First-principles data

Calculations on the reaction O-H* + WF6 → O-WF5* + HF (first ligand exchange) on α-quartz SiO2(0001) with 9.7 geminal silanols per nm² (1.44 nm² cell) with transition-state theory on HSE06-D3(BJ)//r²SCAN+rVV10 with a ωB97M-V cluster correction (remark: r2SCAN+rVV10 missed its lab check on barriers; a lower path may exist) yield a log10 of the rate of crossing the barrier in s⁻¹ (from the gas at 1 Torr, per free site, 100 °C) of -7.1, a log10 of the rate of crossing the barrier in s⁻¹ (from the gas at 1 Torr, per free site, 200 °C) of -5.5, a log10 of the rate of crossing the barrier in s⁻¹ (from the gas at 1 Torr, per free site, 300 °C) of -4.5, a log10 of the rate of crossing the barrier in s⁻¹ (from the gas at 1 Torr, per free site, 400 °C) of -3.7, a log10 of the rate constant of crossing the barrier in s⁻¹ (from the adsorbed state, 100 °C) of -0.1 and a log10 of the rate constant of crossing the barrier in s⁻¹ (from the adsorbed state, 200 °C) of 2.2.